Compound & Space group & Case & Theory & Remark & Result \\
\hline
hydroxylated α-cristobalite SiO$_2$(101) (single silanols, 4.9 OH/nm²) & - & reaction O-SiH2(NHtBu)* + iPrOH → O-SiH2(OiPr)* + tBuNH2 (co-reactant's ligand exchange; following O-H* + SiH2(NHtBu)2 → O-SiH2(NHtBu)* + tBuNH2; the grafted Si is bonded to one O of the surface), 1.63 nm² cell & r2SCAN+rVV10 & this method missed its lab check on barriers; a higher saddle may lie on the way; the by-product is still bonded & reverse barrier (from the adsorbed products) 0.16 eV \\
V_As defect in the interface region of HfO$_2$ on GaAs(110) & - & 3.1 Å into the GaAs from interface 1, the upper (110) face of GaAs against HfO2, at a site bonded to 4 Ga & HISS & one site in one model; shallow levels aren't counted; the defect moves or rebonds away from this site & stable charge with the Fermi level at the VBM of GaAs 1 e; stable charge with the Fermi level at the CBM of GaAs -3 e \\
Ni(C$_2$H$_5$)Cl(ads) → Ni(C$_2$H$_4$)Cl(ads) + H(ads) on Al-terminated Ni$_2$Al$_3$(10$\bar{1}$1) & - & - & harmonic transition-state theory on RPBE//rev-vdW-DF2 & a bond is so stretched that an adsorbate may be little more than its pieces; the barrier may be too low, as DFT didn't follow the whole path & log10 of the backward rate constant in s⁻¹ (300 °C, per site at unit coverages) 8.3 \\
amorphous InGaZnO_x (In/Ga/Zn molar ratio 4/1/1) & - & O atom (bonded to 4 In; 2.47 Å from the defect) at interstitial H (charge -1; as H on metal; nearest metals Ga at 1.6 Å, In at 2.8 Å, In at 3.1 Å, In at 3.3 Å and Ga at 3.3 Å) & HSE06 on r2SCAN geometries & such values missed their lab check; a learned potential made the glass; usually not the lowest form at this charge & quadrupole coupling C_Q of ¹⁷O 3.29 MHz \\
4H-silicon carbide & - & Cl–Ga defect pair (Cl$_\text{C}$–Ga$_\text{Si}$), 4H polytype, charge -1, spin 1/2, on the hexagonal site of C and the hexagonal site of Si, about C1 symmetry, nucleus: C with 4 Si at 1.84 to 1.89 Å, 1.84 Å from the atom with the most spin & r2SCAN on HSE06 geometries & in a test radical the isotropic part was over 25% off the all-electron value & isotropic ¹³C hyperfine coupling a 26.4 MHz; axial ¹³C hyperfine coupling b (A∥ = a + 2b) 3.02 MHz \\
gallium zinc oxide (amorphous, 1 Ga per 1 Zn) & - & Zn atom (with a share of the trapped electrons; neighbours O at 1.91 and 1.99 Å; nearest metal Ga at 2.35 Å; 4.66 Å from the defect) at interstitial H (charge -1; as a hydroxyl; nearest metals Ga at 2.5 Å, Zn at 2.6 Å, Zn at 2.7 Å, Ga at 2.7 Å and Ga at 3.6 Å) & r2SCAN & such values missed their lab check; a learned potential made the glass; metals trap two of the electrons; includes a lasting rearrangement of the glass & quadrupole coupling C_Q of ⁶⁷Zn 39.6 MHz; field-gradient asymmetry η 0.37 \\
amorphous InGaZnO_x (In/Ga/Zn molar ratio 2/1/3) & - & O atom (bonded to 3 In and 1 Zn; 2.62 Å from the defect) at interstitial H (charge -1; as a hydroxyl; nearest metals Zn at 2.5 Å, In at 2.5 Å, Zn at 2.5 Å, Zn at 2.6 Å and In at 2.7 Å) & r2SCAN & such values missed their lab check; a learned potential made the glass; it may ionize in a larger cell; metals trap two of the electrons, and in HSE06 such forms are almost never as stable as charge +1 & quadrupole coupling C_Q of ¹⁷O 1.82 MHz; field-gradient asymmetry η 0.67 \\
reaction Ir(C2H4)2(Cp)* + O* → Ir(cyclo[CCHCHCHCH])(C2H4)2* + OH* on Ir(111) precovered with 7.4 O per nm² & - & 1.61 nm² cell & harmonic transition-state theory on optB88-vdW//rev-vdW-DF2 & the same calculation in rev-vdW-DF2 missed its lab check on clean surfaces' barriers; may be too fast, as any rise to the separated fragments isn't counted & log10 of the forward rate constant in s⁻¹ (200 °C, per site at unit coverages) 5.7; log10 of the forward rate constant in s⁻¹ (300 °C, per site at unit coverages) 7.1; log10 of the forward rate constant in s⁻¹ (400 °C, per site at unit coverages) 8.1 \\
elementary step Mo(CH$_2$CHCH$_2$)$_4$* → Mo(CH$_2$CHCH$_2$)$_3$(CH$_2$CHCH)* + H* on CH$_2$CHCH$_2$-covered Mo(110) with 2.9 preadsorbed CH$_2$CHCH$_2$ per nm² & - & 1.75 nm² cell & r2SCAN+rVV10//rev-vdW-DF2 & the same calculation in rev-vdW-DF2 missed its lab check on clean surfaces' barriers; the layer rearranges into a higher form than its reference, and a lower one may exist; the search may have missed a lower arrangement of the layer; a lower path may have been missed; any barrier to entering the layer is left out & energy of the transition state relative to the gas-phase reactant -0.50 eV \\
rock-salt MgO with 2 Al for Mg and 1 Mg vacancy in 16 formula units & - & lowest arrangement found, stress-free, space group I4/mmm, pseudocubic axes a ≤ b ≤ c & LDA & the same calculation in r2SCAN+rVV10 missed its lab check & soft-mode frequency along a 175 cm-1; soft-mode frequency along b 372 cm-1; soft-mode frequency along c 372 cm-1; soft-mode share of the ionic permittivity along a 0.66; soft-mode share of the ionic permittivity along b 0.20; soft-mode share of the ionic permittivity along c 0.20 \\
calcium fluoride & Fm$\bar{3}$m, no. 225 & Be incorporated on the Ca sublattice (Be$_\text{Ca}$) & DD-RSH-CAM & this charge state isn't settled & distance from the Be atom to its nearest neighbour, F (charge -2) 1.52 Å; displacement of the Be atom from the lattice site (charge -2) 1.29 Å; distance from the Be atom to its nearest neighbour, F (charge -3) 1.60 Å; displacement of the Be atom from the lattice site (charge -3) 1.37 Å; distance from the Be atom to its nearest neighbour, F (charge -4) 1.53 Å; displacement of the Be atom from the lattice site (charge -4) 1.38 Å \\
threefold-coordinated Si with two C and one O neighbours near the SiO$_2$/3C-SiC(001) interface & - & 0.8 Å into the 3C-SiC from interface 2 & HSE06 & one site in one model & net spin moment (charge state -1) 0.00 μB; length of the Si atom's shortest bond, to O (charge state -1) 1.729 Å; intrinsic atomic orbital (IAO) charge of the Si atom (charge state -1) 0.75 e \\
As on Ga's site with added H near the interface of Al2O3 on cation-terminated In0.5Ga0.5As(001) & - & 3.1 Å into the In0.5Ga0.5As from interface 1, the upper cation-terminated (001) face of In0.5Ga0.5As against Al2O3 & HSE06 & one site in one model; the passivant doesn't stay bonded at the defect & net spin moment (charge state +1) 0.00 μB \\
rhodium & Fm$\bar{3}$m, no. 225 & N adatom on the (111) surface, unreconstructed, with the B step (close-packed, with a triangular microfacet), on the vicinal (332) surface with terraces 12.3 Å wide, one N per 8.0 Å of step, with N in the terrace's middle, in an fcc hollow, bonded to 3 Rh of the terrace & PBEsol & not checked against measurements; on a coarse k-mesh; may be a saddle & energy above its best site in the terrace's middle 0.19 eV \\
otherwise clean Si0.25Ge0.75(001)-2×1 & - & band of the bend of SiH bonded to two Ge and Si (mixed with the bend of SiH bonded to three Ge; the higher in wavenumber of 2 such; one mode per cell) at the reacting site before the step H* + H* → H2(g) (at neighbouring atoms of two dimers in one row (Si-H and Si-H)), 2.5 nm² cell & r2SCAN+rVV10 & - & share of the named motion in the band 79 % \\
As vacancy–O complex in the interface region of Al$_2$O$_3$ on the Ga-terminated (001) surface of GaAs & - & 1.7 Å into the GaAs from interface 1, the upper cation-terminated (001) face of GaAs against Al2O3 & HSE06 & one site in one model; a metastable level; this method missed its lab check & transition level above valence band of GaAs (+1/0) 1.01 eV; transition level above valence band of GaAs (0/-1) 0.99 eV \\
Ag at the coincidence interface between Mo(110) and bilayer graphene & - & one solute atom per 1.12 nm², matched at 16:22 surface cells, rotated by 6.2°, graphene strained by -0.1% and -2.6% & RPBE+D4 & not checked against measurements; an idealized interface, with no sites tried inside the graphene; its dispersion energy is unsure; its electronic state is unsure & segregation energy from a substitutional site in bulk Mo (negative if bound) (most stable site) -1.32 eV \\
Ga transport along the Σ11 (113)/[1$\bar{1}$0] symmetric tilt grain boundary in face-centred cubic Cu & - & - & r2SCAN & this method missed its lab check & segregation energy from its most stable site in bulk Cu (negative if bound) -0.11 eV \\
Mo-O bond breaking by HF(aq) plus H$_3$O⁺(aq) in MoO$_3$ modeled as a MoO$_2$(OH)-OMoO$_2$OH cluster & - & 3 further explicit waters, etchant at 1 mol/L, its parts already together, a path on which the metal first binds the new group & LC-ωPBE-D3(BJ)/SMD//B3LYP-D4 & this method missed its lab check; rough, as its top isn't a saddle; the metal has fewer neighbors than in many solids, so may react far more easily than its film; the metal may hold too few waters; ωB97M-V's barriers on metals are below measured ones; forms with a further bridge, which can be much lower, were left out & Gibbs energy barrier at 25 °C (largest rise from the reactants or any minimum reached first) 32.8 kJ/mol; log10 of the Eyring rate per bond in s⁻¹ (25 °C, 1 mol/L of preassociated etchant) 7.0 \\
extra W atom at an interstitial site inside free-standing monolayer WSi$_2$N$_4$ & - & - & dielectric-dependent range-separated hybrid r2SCAN & - & most stable charge with Fermi level in mid gap 0.00 e; highest stable charge 1 e; lowest stable charge -1 e \\
amorphous InGaZnO_x (In/Ga/Zn molar ratio 1/1/4) & - & O atom (bonded to 1 In, 1 Ga and 2 Zn; 3.22 Å from the defect) at an O vacancy (charge 0; the missing O was bonded to 2 Ga and 2 Zn; nearest metals Ga at 1.5 Å, Ga at 1.6 Å, Zn at 2.5 Å, Zn at 2.8 Å and Zn at 3.3 Å) & r2SCAN & such values missed their lab check; a learned potential made the glass; includes a lasting rearrangement of the glass & quadrupole coupling C_Q of ¹⁷O -2.88 MHz; field-gradient asymmetry η 0.55 \\
clean Ge(001)-2x1 & - & neutral Pb atom on Ge's site, 1.28 nm² cell & rev-vdW-DF2//r2SCAN+rVV10 & r2SCAN+rVV10 missed its lab check; includes a rearrangement of the surface & segregation energy from the ninth atomic layer to the third atomic layer (under a dimer row) (negative if favourable) -0.30 eV; segregation energy from the ninth atomic layer to the fourth atomic layer (under a dimer row) (negative if favourable) -0.10 eV \\
quartz-type germanium dioxide & - & Hf–Si defect pair (Hf$_\text{Ge}$–Si$_\text{Ge}$), charge 0, C1 symmetry, local vibrational mode: the 7th highest of 9, in a phonon gap & r2SCAN & its lab check passed, but had no case like this & harmonic wavenumber 396 cm-1; harmonic wavenumber (³⁰Si in place of ²⁸Si at the defect's Si) 393 cm-1 \\
N in a subsurface interstitial site below the Si-terminated (011) face of RhSi in the MnP structure & - & axes b < a < c, the most weakly bound atom of an adsorbed layer of 5.1 N atoms/nm² (4 per cell), with the others left on the surface, most stable site 2.15 to 4.3 Å deep & rev-vdW-DF2 & - & largest displacement of a host atom (in the cell, from all its N atoms together) 1.42 Å; strain energy of the host lattice (in the cell, from all its N atoms together) 5.28 eV \\
(0001) LaF$_3$ & - & reaction La(SCH3)3* → La vacancy + La(SCH3)3(g) at a top La atom (originally bonded to 9 F), 1.33 nm² cell & RPBE//r2SCAN+rVV10 & not checked against measurements & desorption energy of the etch product 2.75 eV \\
gaseous GeH3(hmds) & - & name: (bis(trimethylsilyl)amino)germane & ωB97X-D3(BJ) & - & zero-point energy 6.943 eV \\
hydroxylated bixbyite In$_2$O$_3$(111) surface with 3.4 bridging OH groups per nm² & - & In atom (in CH4InO; bonded to O and C, and to 2 O of the surface) of the adsorbed product of the step O-InMe2* + H2O → O-InMe(OH)* + CH4 (earlier: InMe3 binds at O-H and loses Me as CH4), coverage 0.56 per nm² & PBEsol ΔSCF on r2SCAN+rVV10 geometries & its lab check passed, but had no case like this; the product may have lower forms & core-level In 3d5/2 binding-energy shift (relative to the substrate's own line) 1.02 eV \\
additional O atom in a-W$_{50}$Si$_{20}$N$_{30}$ & - & in one cell, at the highest saddle of the easiest endless path, with nearby atoms Si 1.67, W 2.08, W 2.09, W 2.58 Å away, without zero-point energy & RPBE on rescaled r2SCAN geometries & not checked against measurements; for H in metallic glasses such barriers are mostly above the measured ones; a learned potential made the glass & activation energy of permeation (per atom, from triplet O2 gas) -0.12 eV; activation energy of diffusion 2.55 eV \\
aqueous [WOF$_2$(OH)(H$_2$O)$_2$]/[WF$_2$(OH)$_3$(H$_2$O)]⁻ redox couple & - & - & r2SCAN-D4/SMD//B3LYP-D4 with 12 explicit outer waters & the method's mean absolute error on like measurements is 0.30 V & standard reduction potential vs SHE -1.29 V \\
TiO$_2$/GeO$_2$ superlattice (rutile phase, (101) stacking) & - & 2 and 2 cation planes in turn, stress-free, space group P21/c, the ideal rutile cell's axes & PBEsol on r2SCAN+rVV10 geometries & not checked against measurements & mean Born effective charge of O along a -2.47 e; mean Born effective charge of O along b -2.54 e; mean Born effective charge of O along c -2.82 e \\
polar orthorhombic (Pca21) Hf0.5Zr0.5O2 with Sc on 12.5% of the cation sites and compensating vacancies on 3.12% of the O sites & - & clamped to the polar phase's (001) plane at 0% biaxial strain, in its own lowest orientation, one quasi-random Hf14Zr14Sc4O62 cell & r2SCAN+rVV10 & - & mean Bader charge of Sc 2.12 e; mean Bader charge of Hf 2.73 e; mean Bader charge of Zr 2.68 e; mean Bader charge of O -1.36 e \\
HfO$_2$ (amorphous) on MoS$_2$ (monolayer) & - & S atom (bonded to 3 Mo at 2.35 to 2.37 Å; 3.1 Å from the defect's centre; 1.5 Å into the monolayer MoS2 from the other interface) at an S vacancy (charge -2; spin moment 2 μB; 1.5 Å into the monolayer MoS2 from the interface) in a stack & HSE06 on HSE06+D3(BJ) geometries & one small model of the interface & intrinsic-atomic-orbital (IAO) charge of S (ground state) -0.22 e \\